Computed values

β-gallium oxide, Li–Si defect pair (LiGa–SiGa), charge -1, on the Ga site with 4 O at 1.84 to 1.87 Å and the Ga site with 6 O at 1.94 to 2.07 Å by r²SCAN -> Bader charge of Ga (mean over 2 atoms 4.0 Å from the defect's centre, the higher in value of 2 sorts there) 2.00 e, Bader charge of Ga (one atom 4.5 Å from the defect's centre) 2.00 e